Simulation summary

At the r²SCAN level, YBi (P-6m2) (species: O2) shows an energy released on O2 uptake of 10.23 eV per molecule and a first-step O2 uptake by mass of 5.4 %.